Calculated properties

At the DFT (PBEsol) level, La4YSc3O12 (space group P-1) shows a calculated band-gap energy of 3.9 eV. According to HSE06 hybrid DFT, a film with its surfaces parallel to the (11-20) planes of RaO (ca. 12 Å thick, outermost radium exchanged for barium) has a calculated band-gap energy of 2.1 eV. At the r²SCAN+D3(BJ)-ATM level, Ba2LaRuO6 (space group Fm-3m) (remark: not the ground state) shows a calculated band-gap energy of 1.0 eV. According to r2SCAN meta-GGA, Nb2TiSnS4Se4 (space group C2/m) has a calculated band-gap energy of 0.0 eV. At the r2SCAN meta-GGA level, the (100) surface of V8Cr (space group I4/mmm) (17.7 Å film) shows a calculated band-gap energy of 0.0 eV. At the HSE06 hybrid DFT level, BaSrPd2P2 (space group P-3m1) shows a calculated band-gap energy of 0.0 eV. According to WC, the (100) surface of Pd2NiF8 (space group C2/m) (thickness t = 13.4 Å) (remark: not the ground state) has a calculated band-gap energy of 0.0 eV. According to HSE06+D3(BJ), a sheet of GeSeTe (space group Pmm2) (3 layers) has a calculated band-gap energy of 0.0 eV. According to HSE06 hybrid DFT, CsAuTe2Se (space group C2/c) has a calculated band-gap energy of 1.4 eV. At the HSE12s level, the (100) surface of FePt4 (space group I4/m) (12.2 Å film) shows a calculated band-gap energy of 0.0 eV. According to r2SCAN meta-GGA, a film with its surfaces parallel to the (110) planes of ThSb (ca. 11 Å thick, outermost thorium exchanged for lanthanum) has a calculated band-gap energy of 0.0 eV. At the HISS level, a film with its surfaces parallel to the (100) planes of Ni3Ge (ca. 9 Å thick, outermost nickel exchanged for copper) shows a calculated band-gap energy of 0.0 eV. At the HSE06 hybrid DFT level, ZrTaSi2C4 (space group P1) shows a calculated band-gap energy of 0.0 eV. According to DFT-LDA, the (001) surface of Cs2IrOCl5 (space group Cmcm) (8.6 Å film) has a calculated band-gap energy of 0.8 eV. At the SCAN0 level, Be2GeSiAs4 (space group I-4) shows a calculated band-gap energy of 2.0 eV. According to HSE06 hybrid DFT, the (010) surface of Ni5Si (space group Pmmn) (thickness t = 10.9 Å) has a calculated band-gap energy of 0.0 eV.